| Compound | Space group | System | Method | Remark | Top optical phonon [cm-1] |
|---|---|---|---|---|---|
| Ba2BiTaO6 | R-3 | -1.6% biaxial strain in the (0001) plane | SevenNet-0+D3(BJ) (machine-learned potential) | without LO-TO splitting | 780 |